Simulation summary

Within PBEsol, the defect of charge +1 formed by adding 1 Pt and 3 H to silicon (geometry 773487) is found to have a total energy change from the initial state of 0.34 eV.